Simulation summary

Calculations on an O atom (bonded to 1 In and 2 Ga; 3.52 Å from the defect) at an O vacancy holding two H (charge 0; as two H on metals; the missing O was bonded to 2 Ga and 1 Zn; nearest metals Ga at 1.7 Å, Ga at 1.9 Å, Zn at 3.4 Å, In at 3.9 Å and Ga at 4.1 Å) in a-InGaZnO4 (low density, 5.24 g/cc) with HSE06 on r²SCAN geometries (remark: such values missed their lab check; a learned potential made the glass) yield a ¹⁷O C_Q of 6.00 MHz.
Calculations on an O atom (bonded to 2 In and 1 Ga; to 3 In and 1 Ga without the defect; 3.53 Å from the defect) at interstitial H (charge +1; as a hydroxyl; nearest metals Ga at 2.4 Å, Zn at 2.5 Å, Ga at 2.5 Å, Ga at 2.8 Å and In at 2.9 Å) in amorphous InGaZnO_x (In/Ga/Zn molar ratio 2/2/1) with HSE06 on r²SCAN geometries (remark: such values missed their lab check; a learned potential made the glass; includes a lasting rearrangement of the glass) yield a ¹⁷O C_Q of 5.39 MHz.
With HSE06 on r²SCAN geometries, we obtain for an O atom (bonded to 1 In, 1 Ga and 2 Zn at 1.87 to 2.09 Å) in amorphous InGaZnO_x (In/Ga/Zn molar ratio 2/1/1) (defect-free, quenched sample 4) (remark: such values missed their lab check; a learned potential made the glass) a ¹⁷O C_Q of 3.82 MHz.
Calculations on an O atom (bonded to 3 In; 2.72 Å from the defect) at an O vacancy (charge 0; the missing O was bonded to 2 In and 2 Zn; nearest metals Zn at 1.7 Å, In at 1.8 Å, In at 2.0 Å, Zn at 2.4 Å and Zn at 3.1 Å) in amorphous InGaZnO_x (In/Ga/Zn molar ratio 5/1/6) with HSE06 on r²SCAN geometries (remark: such values missed their lab check; a learned potential made the glass) yield a ¹⁷O C_Q of -3.05 MHz.
Calculations on an O atom (bonded to 1 In and 2 Ga; 3.22 Å from the defect) at an O vacancy (charge +2; the missing O was bonded to 4 Ga; nearest metals Ga at 2.1 Å, Ga at 2.1 Å, Ga at 2.1 Å, Ga at 2.2 Å and Ga at 3.3 Å) in amorphous InGaO_x (In/Ga = 1/2) with LAK on r²SCAN geometries (remark: such values missed their lab check; a learned potential made the glass) yield a ¹⁷O C_Q of 4.30 MHz.
With r2SCAN, we obtain for an O atom (bonded to 2 In and 1 Zn; to 3 In and 1 Zn without the defect; 1.85 Å from the defect) at interstitial H (charge -1; as a hydroxyl; nearest metals In at 2.6 Å, Zn at 2.6 Å, In at 2.7 Å, In at 2.8 Å and Zn at 2.9 Å) in amorphous InGaZnO_x (In/Ga/Zn molar ratio 10/1/1) (remark: such values missed their lab check; a learned potential made the glass; it may ionize in a larger cell; metals trap two of the electrons, and in HSE06 such forms are almost never as stable as charge +1) a ¹⁷O C_Q of 3.78 MHz and a quadrupolar asymmetry of 0.18.
Calculations on an O atom (bonded to 2 In and 2 Zn; 2.70 Å from the defect) at interstitial H (charge -1; as H on metal; nearest metals Zn at 1.8 Å, In at 1.9 Å, Zn at 3.0 Å, Zn at 3.1 Å and In at 3.2 Å) in amorphous InGaZnO_x (In/Ga/Zn molar ratio 4/2/3) with LAK on r²SCAN geometries (remark: such values missed their lab check; a learned potential made the glass; usually not the lowest form at this charge) yield a ¹⁷O C_Q of -1.22 MHz.
With r²SCAN with semicore states, we obtain for an O atom (bonded to 1 In, 2 Ga and 1 Zn at 1.89 to 2.26 Å) in amorphous InGaZnO_x (In/Ga/Zn molar ratio 1/2/1) (defect-free, quenched sample 4) (remark: such values missed their lab check; a learned potential made the glass) a ¹⁷O C_Q of 3.93 MHz.
Calculations on an O atom (neighbours In at 2.15 Å (which has 5 O), In at 2.25 Å (6 O), In at 2.27 Å (6 O), In at 2.52 Å (6 O); 2.76 Å from the defect) at interstitial H (charge -1; as H on metal; nearest metals Zn at 1.7 Å, In at 1.9 Å, In at 3.0 Å, In at 3.3 Å and Ga at 3.4 Å) in amorphous InGaZnO_x (In/Ga/Zn molar ratio 3/1/1) with HSE06 on r²SCAN geometries (remark: such values missed their lab check; a learned potential made the glass; usually not the lowest form at this charge) yield a ¹⁷O C_Q of 3.47 MHz and a quadrupolar asymmetry of 0.31.
With r2SCAN, we obtain for an O atom (bonded to 1 Ga and 3 Zn; 3.68 Å from the defect) at interstitial H (charge -1; as a hydroxyl; nearest metals Zn at 2.5 Å, Zn at 2.6 Å, Zn at 2.7 Å, Zn at 3.0 Å and Zn at 3.0 Å) in amorphous GaZnO_x (Ga/Zn = 1/5) (remark: such values missed their lab check; a learned potential made the glass; it may ionize in a larger cell; metals trap two of the electrons, and in HSE06 such forms are almost never as stable as charge +1) a ¹⁷O C_Q of -2.74 MHz and a quadrupolar asymmetry of 0.38.
With HSE06 on r²SCAN geometries, we obtain for an O atom (bonded to 1 In and 2 Ga; 2.56 Å from the defect) at an O vacancy (charge +2; the missing O was bonded to 4 Ga; nearest metals Ga at 2.2 Å, Ga at 2.2 Å, Ga at 2.5 Å, Ga at 2.7 Å and Ga at 3.5 Å) in amorphous InGaO_x (In/Ga = 1/5) (remark: such values missed their lab check; a learned potential made the glass) a ¹⁷O C_Q of -4.43 MHz.